Computed values

With DD-PBE0 on HSE06 geometries, we obtain for Au on Si's site next to Te on Si's site in diamond cubic Si in Fd-3m (charge +1, spin 1, about C3v symmetry, nucleus: Si with 4 Si at 2.34 to 2.36 Å, 3.86 Å from the atom with the most spin, mean of 6 alike) (remark: the ground state is unsure; the isotropic part lacks core polarization) an A_iso(²⁹Si) of -6.22 MHz and a ²⁹Si anisotropic HFCC A_aniso (A∥ = A_iso + 2A_aniso) of -2.11 MHz.